Crystal	Symmetry	Functional	K_0 [GPa]
CsRb₃F₄	Pm3̄m	PET-MAD-S 1.6 (machine-learned potential)	28
LaCuCoGe₂	I4̄m2	PET-OMat-S (machine-learned potential)	98
Ga₃AlAs₂PSb	Pm	PET-OMat-S (machine-learned potential)	60
Ge5C3	P-43m	PBE	124